compound, system, theory, remark, result
unsupported 6-cation-layer (010) slab cleaved from ferroelectric o-HfO2 (Pca21), "polar axis ∥ c, double-sided H2O adsorption at 1 per 26 Å² per face", HSE06 on r2SCAN+rVV10 geometries, the same calculation in r2SCAN+rVV10 missed its lab check; the bare film is only metastable, "mean H2O uptake energy per molecule, relative to the adsorbate-free film (negative if downhill) -1.831 eV"
unsupported 8-cation-layer (101) slab cleaved from ferroelectric o-Hf0.5Zr0.5O2 (Pca21), "[001] polar axis, Hf and Zr on alternating atomic planes, adsorption of 2 H2O per face plus transfer of 1 H⁺ from the positive to the negative face in each 37 Å² cell", r2SCAN+rVV10, not checked against measurements; the bare film is only metastable, "energy change per cell on H2O uptake, relative to the bare film (negative if favourable) -8.527 eV"
a free-standing (110) film of 4 cation layers cut from non-polar orthorhombic (Pbcn) ZrO2, "indexed on a 5.0 × 5.6 × 5.2 Å cell, with 2 H2O taken up on each face per 39 Å² cell", PBEsol on r2SCAN+rVV10 geometries, the same calculation in r2SCAN+rVV10 missed its lab check; the Pbcn crystal isn't quite a minimum; the bare film is only metastable; it may have no barrier to the lower form; only metastable, "mean H2O uptake energy per molecule, relative to the adsorbate-free film (negative if downhill) -1.669 eV"